Crystal, Case, Theory, Remark, ⁶⁷Zn quadrupole coupling constant (C_Q) [MHz], EFG tensor asymmetry
low-density a-InGaZnO4 model with ρ = 5.24 g·cm⁻³, "Zn atom (neighbours O at 1.96, 1.97, 2.15 and 2.44 Å; H at 1.68 Å; nearest metal Zn at 2.50 Å; 1.68 Å from the defect) at interstitial H (charge -1; as H on metal; nearest metals Zn at 1.7 Å, Zn at 1.8 Å, Zn at 2.9 Å, In at 3.0 Å and Ga at 3.6 Å)", DFT-r2SCAN, such values missed their lab check; a learned potential made the glass; usually not the lowest form at this charge; includes a lasting rearrangement of the glass, -19.3, 0.83